Computed values

trigonal InGa$_{2}$TeSe$_{2}$ [P3m1] by MACE-MPA-0+D3(BJ) (machine-learned potential) => energy of formation -0.46 eV per atom
CaY2InS [P4/mmm] by MS0 => energy of formation -0.98 eV per atom
tetragonal La$_{3}$LuAg$_{4}$O$_{4}$ [I4mm] by MACE-MPA-0 (machine-learned potential) => energy of formation -2.11 eV per atom
triclinic Ga$_{4}$In$_{2}$N$_{2}$SbAs$_{3}$ [P1] by r2SCAN => energy of formation -0.26 eV per atom